HSE06 predicts that a neutral Mg-on-P antisite in a sheet of CaMgP2Se6 (30-atom cell) has a calculated largest eigenvalue gap in the neighborhood of the Fermi level of 1.833 eV and a maximum local spin moment of 0.368 μ_B.
HSE06@PBE gives a sheet of 4H-PbI2 [P63mc] (1 layer) a conduction band minimum below the vacuum level of 3.60 eV.
r2SCAN predicts that Bi replacing Se (Bi_Se) (next to 4 Zn) in Cd2Zn2SSe3 [P3m1, #156] (1 of 12 replaced) (remark: doubtful: the moment doesn't fit the electron count, so bands are partly filled on this k-mesh) has a net magnetic moment of the simulation cell (spin only) of 0.778 μ_B and a maximum local spin moment of 0.194 μ_B.
SG4 predicts that a neutral Y vacancy (V_Y) in yttrium platinum nickel silicide (Y2PtNi3Si4) [P-4m2, #115] (30-atom simulation cell, with respect to the elemental phases) (remark: doubtful: it includes the strain energy of another functional's geometry) has a formation energy of 5.16 eV.
r2SCAN predicts that the (110) facet of Sr5AgZn4 intermetallic [P4/mmm, #123] (10.7 Å thick film) has a WF of 2.66 eV.
r2SCAN predicts that Ti2WCo3Al3 intermetallic [Amm2, #38] has a formation energy from the elements of -0.18 eV/atom.
HISS predicts that the (110) facet of thallium lead selenide (Tl2Pb2Se3) [C2/m, #12] (4.1 Å thick film) has a calculated energy gap of 1.97 eV.
r²SCAN+D3(BJ) predicts that a neutral interstitial Li atom (Li_i) in Hf2S2SeTe [P1, #1] (24-atom simulation cell, with respect to the elemental phases) has a formation energy of -1.58 eV.
PBEsol predicts that the (311) facet of manganese germanide (Mn3Ge) [Pm-3m, #221] (5.4 Å thick film) (remark: doubtful) has a WF of 4.25 eV.
r2SCAN predicts that neutral antisite W on the Hf sublattice (W_Hf) in hafnium tungsten carbide (HfW2C2) [R-3m, #166] (calculated in a cell of 35 atoms) has a mean outward displacement of first-shell atoms from the defect site of -0.042 angstrom and a largest host-atom relaxation distance of 0.042 angstrom.
r²SCAN+D3(BJ) gives Sb6S2Se2Te5 [C2/m, #12] a lattice parameter a of 21.42 angstrom, a lattice constant b of 4.140 angstrom, a length of lattice vector c of 10.49 angstrom and a conventional-cell β of 104.2 degrees.
HSE06 gives the (101) facet of tantalum molybdenum nitride (TaMoN) [P4/nmm, #129] (5.7 Å thick film) (remark: doubtful: it includes the strain energy of another functional's geometry) an E_surf of 3.63 J/m^2.
PBEsol predicts that barium strontium calcium sulfide (BaSr2CaS4) [Cmmm, #65] has a θ_D^el of 327.1 K and a direction-averaged hole mass m_h (harmonic mean) of 0.504 m₀.
r2SCAN gives Pb substituting for Au in RbKAuSb [Amm2] (1 in 8) a lattice parameter a of 7.053 angstrom, a lattice constant b of 10.78 angstrom, a length of lattice vector c of 7.795 angstrom, a ⟨d_NN⟩ (dopant site, 2-fold coordination) of 3.013 angstrom and a relative change in volume per atom of 2.586 %.
M05 gives Ag substituting for Zr in ZrS3 [P21/m] (1 in 8) (remark: doubtful) a calculated largest eigenvalue gap in the neighborhood of the Fermi level of 1.140 eV. Experimentally, undoped ZrS3 (monoclinic, P21/m) has an optical gap of 2.17 eV (single crystal, optical transmission).
PBEsol predicts that Ag5Cu3 intermetallic [I4mm, #107] (remark: without LO-TO splitting) has a highest optical phonon frequency at Γ of 211 cm⁻¹.
r²SCAN+rVV10 gives Nb substituting for W (next to 6 Se) in W3MoS2Se6 [Cm] (1 in 6) a ΔE_sub of -0.89 eV.
r²SCAN+SOC gives Br substituting for B in V3B2 [P4/mbm] (1 in 12) a mean density of states in a window of roughly ±0.4 eV centred on E_F of 0.368 states/eV per atom.
HSE06 predicts that strontium zinc oxide (Sr2Zn3O5) [Immm, #71] has a lattice parameter a of 3.364 angstrom, a lattice constant b of 4.213 angstrom, a length of lattice vector c of 18.31 angstrom, a ρ_calc of 5.776 g/cm3, a mean NN distance of 2.115 angstrom and a separation of the closest pair of atoms of 1.941 angstrom.
PBEsol predicts that K2LiAg3V2O8 [P-4, #81] (remark: doubtful: the cell and its end members may not have kept one structure) has an energy relative to the composition-weighted average of KAg2VO4 and KLi2VO4 in their I-42m forms of 0.062 meV atom⁻¹.
PBEsol predicts that CaBSi [P-6m2, #187] has a mean density of states in a window of roughly ±0.2 eV centred on E_F of 0.336 states/eV per atom and an average Fermi velocity of 6.076 10⁵ m/s.
r2SCAN predicts that a neutral Pd vacancy (V_Pd) (site 5 of 7) in PtPd14Bi intermetallic [Amm2, #38] (calculated in a cell of 32 atoms) has a mean outward displacement of first-shell atoms from the defect site of -0.039 angstrom and a largest host-atom relaxation distance of 0.059 angstrom.
PET-OMat-S (machine-learned potential) gives a neutral Al vacancy in Ag6InAl [P4/mmm] (32-atom cell, from the pure elements) a formation energy of 0.74 eV.
r2SCAN predicts that a neutral Pd vacancy (V_Pd) (site 3 of 3) in La2Pd4Ga3Al intermetallic [P-4m2, #115] (calculated in a cell of 30 atoms) has a mean outward displacement of first-shell atoms from the defect site of -0.149 angstrom and a largest host-atom relaxation distance of 0.243 angstrom.
PET-OMAD-S (machine-learned potential) predicts that Re replacing Ti (Re_Ti) in NiAs-type TiSe (1 of 18 replaced) has a ΔE_sub of 3.69 eV.
PBEsol gives neutral antisite Nb on the Ru sublattice (Nb_Ru) in Ta2NbWRu2 intermetallic [Cmmm, #65] (24-atom simulation cell, with respect to the elemental phases) a formation energy of -0.01 eV.
rMS-RPBEl gives a neutral Sr vacancy (Vac_Sr) in strontium silver vanadium oxide (SrAgVO4) [P2_1/m, #11] (28-atom simulation cell, with respect to the elemental phases) (remark: doubtful: it includes the strain energy of another functional's geometry) a formation energy of 7.05 eV.
MVS predicts that a (11-20) slab of TiAuAl intermetallic (~9 Å thick) has a mean density of states in a window of roughly ±0.2 eV centred on E_F of 0.909 states/eV per atom.
r²SCAN+D3(BJ) gives P substituting for S (site 3 of 3) in Hf2PtS6 [P-3m1] (1 in 24) a calculated largest eigenvalue gap in the neighborhood of the Fermi level of 0.640 eV and a calculated E_gap (HOMO-LUMO) of 0.000 eV.
optB88-vdW gives Bi replacing Pb (Bi_Pb) in cesium lead chromium chloride (Cs2PbCrCl6) [I4/m, #87] (1 of 4 replaced) a mean density of states in a window of roughly ±0.4 eV centred on E_F of 0.176 states/eV per atom, an electron spin polarization in an energy window around E_F of 98.31 %, a net magnetic moment of the simulation cell (spin only) of 17 μ_B and a maximum local spin moment of 3.706 μ_B.
r2SCAN gives a neutral Ru vacancy (V_Ru) in strontium ruthenium silver phosphide (SrRuAgP) [P4/nmm, #129] (32-atom simulation cell, with respect to the elemental phases) a formation energy of 2.07 eV.
PBEsol predicts that a neutral interstitial H atom (H_i) in barium titanium niobium oxide (Ba2TiNbO6) [Fm-3m, #225] (30-atom simulation cell, with respect to the elemental phases) has a formation energy of 1.66 eV.